Computed values

## Sc₃Ge (No. 221)
LDA results
density of states within about 0.2 eV of the Fermi energy: 1.564 states/eV per atom
average band velocity magnitude at E_F: 2.152 10⁵ m/s

## Cu₃Zn (No. 25)
r²SCAN results
density of states within about 0.2 eV of the Fermi energy: 0.251 states/eV per atom
average band velocity magnitude at E_F: 10.32 10⁵ m/s
direction-averaged Drude plasma frequency: 8.322 eV
ρ × λ (directional average): 8.063 10⁻¹⁶ Ω m²

## V₅Ni (No. 65), cell parameters taken from V₅Pt
HSE06 results
density of states within about 0.2 eV of the Fermi energy: 0.722 states/eV per atom

## BaCaLa₂Au (No. 123)
PBEsol results
density of states within about 0.2 eV of the Fermi energy: 1.411 states/eV per atom
shear modulus (VRH average): 14.05 GPa
E_VRH: 36.77 GPa
elastic modulus C11: 61.96 GPa
elastic modulus C12: 29.67 GPa
elastic modulus C13: 12.96 GPa

## ZrAuAl (P63/mmc)
PBEsol results
density of states within about 0.2 eV of the Fermi energy: 0.847 states/eV per atom
shear modulus (VRH average): 50.03 GPa
E_VRH: 133.3 GPa
elastic modulus C11: 250.7 GPa
elastic modulus C12: 90.72 GPa
elastic modulus C13: 116.7 GPa

## AuCu (No. 141)
r²SCAN results
density of states within about 0.2 eV of the Fermi energy: 0.271 states/eV per atom
average band velocity magnitude at E_F: 11.80 10⁵ m/s
direction-averaged Drude plasma frequency: 8.218 eV
intraband plasma frequency ω_p (E ∥ ab): 7.893 eV
unscreened plasma frequency along c: 8.831 eV
ρ × λ (directional average): 8.627 10⁻¹⁶ Ω m²

## BaPtBiO₆ (No. 149), +1% [11-20] uniaxial strain, lateral dimensions fixed
MS2 results
density of states within about 0.2 eV of the Fermi energy: 0.880 states/eV per atom

## TiVGe (No. 129), strained +1.2% in shear between [001] and [110]
r²SCAN results
density of states within about 0.2 eV of the Fermi energy: 0.528 states/eV per atom
direction-averaged Drude plasma frequency: 3.824 eV
ρ × λ (directional average): 13.67 10⁻¹⁶ Ω m²
strain-induced change in total energy: 0.629 meV atom⁻¹
shear stress component: 1.121 GPa

## Ti₂RhAl₃ (No. 156)
AM05 results
density of states within about 0.2 eV of the Fermi energy: 0.595 states/eV per atom

## W8Pd (I4/mmm)
WC results
density of states within about 0.2 eV of the Fermi energy: 0.837 states/eV per atom

## Cu₄S₃O (No. 121), at 7.5 GPa
PBEsol+D3 results
density of states within about 0.2 eV of the Fermi energy: 0.411 states/eV per atom

## ThCr2Si2-type SrCo₂Si₂, -0.5% (001) biaxial strain
r²SCAN results
density of states within about 0.2 eV of the Fermi energy: 0.320 states/eV per atom
strain-induced change in total energy: 0.591 meV atom⁻¹
⟨σ_∥⟩ (tension positive): -1.103 GPa

## HfZrMo₂ (No. 123), cell parameters taken from HfTaMo₂
PBEsol results
density of states within about 0.2 eV of the Fermi energy: 1.479 states/eV per atom
average band velocity magnitude at E_F: 4.307 10⁵ m/s
direction-averaged Drude plasma frequency: 8.341 eV
intraband plasma frequency ω_p (E ∥ ab): 8.282 eV
unscreened plasma frequency along c: 8.458 eV
ρ × λ (directional average): 4.129 10⁻¹⁶ Ω m²

## HfScCu (No. 107)
WC results
density of states within about 0.2 eV of the Fermi energy: 1.315 states/eV per atom
average band velocity magnitude at E_F: 2.222 10⁵ m/s

## WTa2S5Te (P3m1)
rVV10 results
density of states within about 0.2 eV of the Fermi energy: 0.795 states/eV per atom

## KErTe₂ (No. 166)
LDA results
density of states within about 0.2 eV of the Fermi energy: 4.399 states/eV per atom
average band velocity magnitude at E_F: 0.342 10⁵ m/s
spin polarization ratio near the Fermi energy: -94.40 %
largest atomic spin magnetic moment: 2.561 Bohr magnetons

## NbRhPtAg (I-4m2)
HSE06 results
density of states within about 0.2 eV of the Fermi energy: 0.348 states/eV per atom
average band velocity magnitude at E_F: 6.773 10⁵ m/s

## IrPtNi₂Si₂ (No. 99)
HSE06 results
density of states within about 0.2 eV of the Fermi energy: 0.284 states/eV per atom
shear modulus (VRH average): 83.80 GPa
E_VRH: 226.3 GPa
elastic modulus C11: 311.4 GPa
elastic modulus C12: 225.6 GPa
elastic modulus C13: 198.2 GPa

## CsCl-type RhIn (No. 221)
LDA results
density of states within about 0.2 eV of the Fermi energy: 0.610 states/eV per atom
average band velocity magnitude at E_F: 4.033 10⁵ m/s

## Ta₃TiC₂Sn₂ (No. 156)
TM results
density of states within about 0.2 eV of the Fermi energy: 0.493 states/eV per atom

## Rb₂AuF₅ (No. 123), cell parameters taken from Rb₂CuF₅
HSE06 results
density of states within about 0.2 eV of the Fermi energy: 0.577 states/eV per atom

## Ir₃Au (No. 166)
HSE03 results
density of states within about 0.2 eV of the Fermi energy: 0.743 states/eV per atom
average band velocity magnitude at E_F: 6.280 10⁵ m/s

## Zr₂VC₃ (No. 71), cell parameters taken from Zr₂TiC₃
HSE06 results
density of states within about 0.2 eV of the Fermi energy: 0.276 states/eV per atom

## FeGe₂ (No. 140), uniaxial strain ε = -1.6% along [001]
r²SCAN results
density of states within about 0.2 eV of the Fermi energy: 0.390 states/eV per atom
spin polarization ratio near the Fermi energy: -6.99 %
largest atomic spin magnetic moment: 1.962 Bohr magnetons
strain-induced change in total energy: 2.906 meV atom⁻¹
tension-positive uniaxial stress: -4.263 GPa
measured: unstrained FeGe2 (I4/mcm): ordered moment = 1 μB (for Fe, 4.2 K, approximate)